DFT results

Compound & Symmetry & Method & Result \\
\hline
Ag1 Cl5 Rb6 & C2/m, #12 & r²SCAN+rVV10 & n(Rb 4p) per atom summed over filled states 6.0; Rb 4p-band center vs. VBM (occupied states) -10.80 eV; n(Ag 4d) per atom summed over filled states 10; Ag 4d-band center vs. VBM (occupied states) -2.71 eV; n(Cl 3p) per atom summed over filled states 5.8; Cl 3p-band center vs. VBM (occupied states) -2.90 eV \\
Ga5 Sn1 Zn1 & P4/mmm, #123 & r2SCAN meta-GGA & n(Sn 5s) per atom summed over filled states 1.4; E$_F$-referenced center of mass of the occupied Sn 5s partial DOS -6.64 eV; n(Sn 5p) per atom summed over filled states 2.3; E$_F$-referenced center of mass of the occupied Sn 5p partial DOS -3.44 eV \\
K2 O12 P4 Zn1 & Cc, #9 & r2SCAN meta-GGA & n(O 2p) per atom summed over filled states 5.1; O 2p-band center vs. VBM (occupied states) -2.78 eV \\
LaAuGe & P63mc & r2SCAN meta-GGA & n(Ge 4s) per atom summed over filled states 1.4; E$_F$-referenced center of mass of the occupied Ge 4s partial DOS -8.77 eV; n(Ge 4p) per atom summed over filled states 3.2; E$_F$-referenced center of mass of the occupied Ge 4p partial DOS -2.60 eV \\
Ga4 Zn1 & P4/mmm, #123 & r2SCAN meta-GGA & n(Zn 3d) per atom summed over filled states 9.9; E$_F$-referenced center of mass of the occupied Zn 3d partial DOS -8.10 eV; n(Ga 4s) per atom summed over filled states 1.2; E$_F$-referenced center of mass of the occupied Ga 4s partial DOS -6.05 eV; n(Ga 4p) per atom summed over filled states 2.1; E$_F$-referenced center of mass of the occupied Ga 4p partial DOS -3.72 eV \\
Bi1 Fr1 Mg1 Te3 & P2$_1$/m, #11 & r²SCAN+rVV10 & n(Bi 6s) per atom summed over filled states 2.0; Bi 6s-band center vs. VBM (occupied states) -10.20 eV; n(Bi 6p) per atom summed over filled states 2.5; n(Te 5s) per atom summed over filled states 1.9; Te 5s-band center vs. VBM (occupied states) -10.03 eV; n(Te 5p) per atom summed over filled states 4.9 \\
Mn4 Mo1 Sc1 & F-43m, #216 & r2SCAN meta-GGA & n(Sc 3d) per atom summed over filled states 1.9; E$_F$-referenced center of mass of the occupied Sc 3d partial DOS -1.82 eV; n(Mo 4d) per atom summed over filled states 5.6; E$_F$-referenced center of mass of the occupied Mo 4d partial DOS -1.56 eV; n(Mn 3d) per atom summed over filled states 5.7; E$_F$-referenced center of mass of the occupied Mn 3d partial DOS -2.89 eV \\
Tl2Pb3HgCl8 & R3m & r²SCAN+rVV10 & n(Tl 6s) per atom summed over filled states 2.0; Tl 6s-band center vs. VBM (occupied states) -4.18 eV; n(Tl 6p) per atom summed over filled states 0.6; n(Pb 6s) per atom summed over filled states 2.0; Pb 6s-band center vs. VBM (occupied states) -6.88 eV; n(Pb 6p) per atom summed over filled states 1.2 \\
Hf10 Sb5 V1 & I422, #97 & r2SCAN meta-GGA & n(Sb 5p) per atom summed over filled states 3.6; E$_F$-referenced center of mass of the occupied Sb 5p partial DOS -4.09 eV \\
Ba1 Cl6 Pb1 Sn1 & P4$_2$nm, #102 & r²SCAN+rVV10 & n(Ba 5p) per atom summed over filled states 6.0; Ba 5p-band center vs. VBM (occupied states) -11.89 eV; n(Pb 6s) per atom summed over filled states 2.0; Pb 6s-band center vs. VBM (occupied states) -6.66 eV; n(Pb 6p) per atom summed over filled states 1.2; n(Sn 5s) per atom summed over filled states 2.0 \\
Cu7 O16 Y4 & P-1, #2 & r2SCAN meta-GGA & n(Y 4d) per atom summed over filled states 1.1; Y 4d-band center vs. VBM (occupied states) -3.62 eV; n(Cu 3d) per atom summed over filled states 9.1; Cu 3d-band center vs. VBM (occupied states) -3.60 eV; n(O 2p) per atom summed over filled states 4.9; O 2p-band center vs. VBM (occupied states) -3.39 eV \\
Pd3 Zn2 Zr2 & C2/m, #12 & r2SCAN meta-GGA & n(Zr 4d) per atom summed over filled states 3.1; E$_F$-referenced center of mass of the occupied Zr 4d partial DOS -2.44 eV; n(Pd 4d) per atom summed over filled states 9.3; E$_F$-referenced center of mass of the occupied Pd 4d partial DOS -3.73 eV; n(Zn 3d) per atom summed over filled states 10; E$_F$-referenced center of mass of the occupied Zn 3d partial DOS -7.44 eV \\
As2 K8 Se1 & Immm, #71 & r²SCAN+rVV10 & n(Se 4p) per atom summed over filled states 5.4; Se 4p-band center vs. VBM (occupied states) -2.18 eV \\
Ba2 In1 Mg4 Zn3 & P-4m2, #115 & r2SCAN meta-GGA & n(Ba 5p) per atom summed over filled states 6.0; E$_F$-referenced center of mass of the occupied Ba 5p partial DOS -13.83 eV; n(Zn 3d) per atom summed over filled states 10; E$_F$-referenced center of mass of the occupied Zn 3d partial DOS -7.25 eV; n(In 5s) per atom summed over filled states 1.7; E$_F$-referenced center of mass of the occupied In 5s partial DOS -5.29 eV \\
Fe1 Rb4 S4 & P4$_2$/nmc, #137 & r²SCAN+rVV10 & n(Rb 4p) per atom summed over filled states 6.0; Rb 4p-band center vs. VBM (occupied states) -10.71 eV; n(Fe 3d) per atom summed over filled states 6.3; Fe 3d-band center vs. VBM (occupied states) -3.70 eV; n(S 3p) per atom summed over filled states 5.1; S 3p-band center vs. VBM (occupied states) -1.66 eV \\
Cr6 Er1 Ge6 & Amm2, #38 & r2SCAN meta-GGA & n(Er 5d) per atom summed over filled states 2.3; E$_F$-referenced center of mass of the occupied Er 5d partial DOS -3.29 eV; n(Cr 3d) per atom summed over filled states 5.1; E$_F$-referenced center of mass of the occupied Cr 3d partial DOS -2.38 eV; n(Ge 4s) per atom summed over filled states 1.4; E$_F$-referenced center of mass of the occupied Ge 4s partial DOS -9.08 eV \\
As1 Se4 Sn2 & Cc, #9 & r²SCAN+rVV10 & n(Se 4p) per atom summed over filled states 4.4; E$_F$-referenced center of mass of the occupied Se 4p partial DOS -3.07 eV \\
Ce1 Mo2 O8 & P-3m1, #164 & r²SCAN+rVV10 & n(Ce 5d) per atom summed over filled states 1.3; Ce 5d-band center vs. VBM (occupied states) -2.70 eV; n(Ce 4f) per atom summed over filled states 0.8; Ce 4f-band center vs. VBM (occupied states) -1.29 eV; n(Mo 4d) per atom summed over filled states 3.4; Mo 4d-band center vs. VBM (occupied states) -3.34 eV \\
Cu1 Mn1 N1 Ni2 & P4/mmm, #123 & r2SCAN meta-GGA & n(N 2p) per atom summed over filled states 4.4; E$_F$-referenced center of mass of the occupied N 2p partial DOS -6.62 eV \\
N3 Sc1 W1 & P2$_1$/m, #11 & r2SCAN meta-GGA & n(Sc 3d) per atom summed over filled states 1.3; Sc 3d-band center vs. VBM (occupied states) -2.52 eV; n(W 5d) per atom summed over filled states 3.4; W 5d-band center vs. VBM (occupied states) -3.95 eV; n(N 2p) per atom summed over filled states 4.1; N 2p-band center vs. VBM (occupied states) -2.60 eV \\
C$_6$H$_{14}$ClNO$_3$Zn & P-1, #2 & r²SCAN+rVV10 & n(N 2p) per atom summed over filled states 3.5; N 2p-band center vs. VBM (occupied states) -4.42 eV; n(H 1s) per atom summed over filled states 0.7; H 1s-band center vs. VBM (occupied states) -5.22 eV; n(Zn 3d) per atom summed over filled states 10; Zn 3d-band center vs. VBM (occupied states) -4.54 eV \\
Ag6 In3 Zn1 & P2$_1$/m, #11 & r2SCAN meta-GGA & n(In 5p) per atom summed over filled states 2.5; E$_F$-referenced center of mass of the occupied In 5p partial DOS -3.45 eV \\
Ag1 Au4 Mg2 Pd1 & P4/mmm, #123 & r2SCAN meta-GGA & n(Pd 4d) per atom summed over filled states 9.6; E$_F$-referenced center of mass of the occupied Pd 4d partial DOS -2.55 eV; n(Ag 4d) per atom summed over filled states 9.9; E$_F$-referenced center of mass of the occupied Ag 4d partial DOS -5.10 eV; n(Au 5d) per atom summed over filled states 9.8; E$_F$-referenced center of mass of the occupied Au 5d partial DOS -4.76 eV \\
Ba2 Mg3 Pt2 & C2/m, #12 & r2SCAN meta-GGA & n(Ba 5p) per atom summed over filled states 6.0; E$_F$-referenced center of mass of the occupied Ba 5p partial DOS -13.96 eV; n(Pt 5d) per atom summed over filled states 9.5; E$_F$-referenced center of mass of the occupied Pt 5d partial DOS -2.96 eV \\